First-principles data

HSE gives Zn on Al's site next to a vacancy of Al in wurtzite AlN (P63mc) (net spin 3 μB at charge +1 and 2 μB at charge 0) (remark: the same atoms are lower as another defect; the spin is unsure; may be a broken-symmetry spin state; such energies were too low in their lab check) a vertical PL energy, conduction band electron captured by the defect at q = +1 of 4.34 eV and a vertical hole photoionization energy of the defect in charge state +1 of 1.25 eV.

HSE06-D3(BJ)//r2SCAN+rVV10 predicts that the reaction Mn(PF3)* + PF3(g) → Mn(PF3)2* at a top Mn atom (originally bonded to 5 Cl) on MnCl2(10-14) (1.58 nm² cell) (remark: not checked against measurements; a state may be metastable) has a reaction energy of the ligand's uptake of 0.39 eV.

GGA-PBEsol predicts that the band of the N-H stretch of hydrogen-bonded NH bonded to Mo and Si (one mode per cell) at the reacting site after the step N-H* + Mo(NtBu)2(NMe2)2 → N-Mo(NtBu)2(NMe2)* + HNMe2 on β-Si3N4(0001) covered with NH2 (6.0 nm⁻²) and NH (6.0 nm⁻²) (1.5 nm² supercell) (remark: such values missed their lab check in r2SCAN+rVV10; the product may have lower forms) has a harmonic frequency of 3142 cm-1.

HISS + transition-state theory with a kT/h prefactor gives a regular Al-O bond near the interface of an orthorhombic HfO2(100) film on amorphous Al2O3 (1.1 Å into the amorphous Al2O3 from interface 1, total charge 0, reaction: Al-O + H2 → Al-H + H-O) (remark: one path at one site in one model; an end point may not be fully relaxed; may include a change elsewhere in the stack; r2SCAN's zero-point terms may not suit the hybrids; not checked against measurements) an order of magnitude, log10(k/s⁻¹), of the forward rate with zero-point vibrational energy correction at 125 °C of 4.3, an order of magnitude, log10(k/s⁻¹), of the forward rate with zero-point vibrational energy correction at 400 °C of 8.0, a log10(k_rev/s⁻¹) with zero-point energy correction at 125 °C of 7.5 and a log10(k_rev/s⁻¹) with zero-point energy correction at 400 °C of 9.9.

HSE06 ΔSCF on r2SCAN+rVV10 geometries gives an N atom (bonded to H and 2 C, and to Si of the surface) of intact adsorbed HNMe2 on a-SiO2 (4.1 F/nm²) (at a coverage of 0.69/nm²) (remark: its lab check passed, but had no case like this; one small patch, and a learned potential made the glass; the surface is metastable, as it has a lower form) a N 1s core ionization energy (relative to the vacuum level of the surface with no adsorbate, calibrated using one experimental peak) of 407.03 eV.

r2SCAN molecular dynamics gives the recoil ejection of WCl from the surface of pristine W(110) after an uptake of 3.5 Cl atoms nm⁻² (kick along the outward normal to the group WCl as a whole with ligands that it shared with its neighbours, which has 10 W-W and 2 Cl-W bonds to the surface and whose W lies 1.91 Å below the highest atom, 0.85 nm² cell at 0 K) (remark: not checked against measurements) an est. post-escape outward K.E. of WCl (recoil energy 12.74 eV) of 0.65 eV and an est. post-escape outward K.E. of WCl (recoil energy 15.52 eV) of 3.59 eV.

r2SCAN ΔSCF gives a Mo atom (bonded to 1 O at 2.21 Å, 9 Mo at 2.59 to 3.25 Å and 1 Al at 2.75 Å; bonded to the added Al; in the electrode's outer plane) at Al on Mo's site (1.0 Å outside the electrode's outer plane) in a stack of amorphous Al2O3 between Mo(110) electrodes with 6.2 more O per nm² (remark: atoms' shifts narrowly missed their lab check; one small model of the interface; the stack has a lower, rebuilt form) a defect-induced shift in the Mo 3d binding energy of the same atom of -0.27 eV.

LAK ΔSCF on r2SCAN geometries predicts that an N atom (bonded to 6 Ti at 2.08 to 2.20 Å; 3.0 Å from the defect's centre; 2.1 Å into the electrode from the electrode's outer plane) at an N vacancy (4.2 Å into the electrode from the electrode's outer plane) in a stack of monoclinic HfO2(010) between TiN(001) electrodes (remark: atoms' shifts narrowly missed their lab check; one small model of the interface; the stack has a lower, rebuilt form) has a defect-induced shift in the N 1s binding energy of the same atom of 0.12 eV.

HSE gives the (H_i–Sc_Hf) defect complex in ordered Hf0.5Zr0.5O2 (Pc) (polar orthorhombic phase, Hf and Zr in alternate (001) planes, charge +1, spin 1/2, about C1 symmetry, nucleus: Hf with 7 O at 2.02 to 2.26 Å, 2.26 Å from the atom with the most spin) (remark: the isotropic part lacks core polarization) a Hf-177 isotropic HFCC of -14.9 MHz and a ¹⁷⁷Hf dipolar HFC A_dip (A∥ = A_iso + 2A_dip) of -0.60 MHz.

r2SCAN ΔSCF gives a hydroxyl's O at interstitial H (charge +1) in amorphous ternary oxide containing indium and gallium in a mole ratio of 3 to 1 (remark: a learned potential made the glass; without the cell's charged background, about 0.2 eV higher per unit of positive charge; some sites aren't minima in HSE06; some sites include a lasting rearrangement of the glass) an average O 1s binding energy shift of 33 sites with respect to the O average in the defect-free film of 1.56 eV, an O 1s core-level binding energy shift relative to the O average in the defect-free film (minimum over 33 sites) of 0.94 eV, a highest of 33 site-resolved oxygen 1s binding-energy shifts, with the oxygen mean in the defect-free film taken as zero of 2.82 eV, an O 1s core-level binding energy shift relative to the O average in the defect-free film, averaged over the 9 sites bonded to 2 In and 1 Ga of 1.72 eV, a mean shift in O 1s core-electron binding energy (ΔCEBE) across the 17 sites whose first coordination shell is 3 In, measured from the O average in the defect-free film of 1.47 eV and an O 1s core-level binding energy shift relative to the O average in the defect-free film, averaged over the 3 sites bonded to 1 In and 1 Ga of 1.64 eV.

r2SCAN+rVV10 gives one Ar atom in amorphous InGaZnO4 (at one cell's bottleneck, centred 1.95 Å from the nearest atom of the undisturbed glass, closest contact Ar to O 2.51 Å) (remark: a learned potential made the glass; bonds of the glass change; the gas only turns or shifts at the saddle; the barrier is only a lower bound for its path; a lower path may be missing; the top is approximate, as no saddle converged) a hopping distance for the barrier crossing of 0.3 angstrom, a largest shift in position of a glass atom from before to after the hop of 1.7 angstrom, a single-jump Ea from the less stable side (coarser settings) of 0.25 eV and a diffusion barrier of that individual hop from its more stable site, with coarser settings of 0.78 eV.

r2SCAN + T-matrix gives the Pd_Si defect in 4H-silicon carbide (4H polytype, +2 charge state at the silicon h site) (remark: not checked against measurements; the defect's scattering is probably a little low; a charged defect's resonance can depend on the cell's size) a frequency of the lowest phonon-scattering resonance, sharp or broad, determined from scattering phase shifts of 4.2 THz.

PBEsol ΔSCF on r2SCAN geometries predicts that the (O_i–Zr_La) defect complex in hexagonal lanthanum(III) oxide (P-3m1) (charge +1, on the O site with 6 La at 2.73 Å, atom: O with 1 O at 1.47 Å, 1 Zr at 2.27 Å and 3 La at 2.50 to 3.11 Å, part of the defect) (remark: such values missed their lab check) has a ΔEB(O 1s) relative to the perfect-crystal O site average of 2.84 eV.

rev-vdW-DF2 predicts that the reaction Ir(CH2CHCH2)3* → Ir(CH2CHCH2)2(CH2CCH2)* + H* on Ir(111) precovered with 5.0 CH3C per nm² (1.61 nm² cell) (remark: this method missed its lab check on clean surfaces' barriers; the barrier may be too low, as DFT didn't follow the whole path) has a forward barrier Ea,fwd, referenced to the adsorbed reactant of 0.40 eV and a reverse barrier referenced to the products adsorbed separately of 2.36 eV.

r2SCAN on r2SCAN+rVV10 geometries predicts that a free-standing (111) slab of polar orthorhombic (Pca21) ZrO2 with 6 cation layers (polar axis along c, 1×2 supercell (92 Å²) with 2 OH⁻ adsorbed on the positive surface and 2 H⁺ on the negative surface, 2 Y substituting for Zr and 1 oxygen vacancy, dopants in the outermost cation layer of the negative polar surface) (remark: not checked against measurements; includes a lasting rearrangement of the host) has a dopant formation energy with bixbyite Y2O3 as source and monoclinic ZrO2 as sink of -0.596 eV per Y.

PBEsol ΔSCF on r2SCAN geometries gives the (Mg_Al–Hf_Al) defect complex in rhombohedral perovskite lanthanum aluminum oxide (charge 0, atom: O with 1 Mg at 1.95 Å, 1 Hf at 1.98 Å and 4 La at 2.40 to 3.11 Å, 1.9 Å from the defect) (remark: such values missed their lab check) a ΔBE(O 1s) vs. defect-free bulk of -0.11 eV.